We ran DFT-r2SCAN on cubic Pa₂CuGa₆ (space group No. 225) and found that its bulk modulus is 100 GPa.

When cubic Sr₂Pb (space group No. 225) is calculated with r2SCAN+rVV10, the bulk modulus is 26 GPa.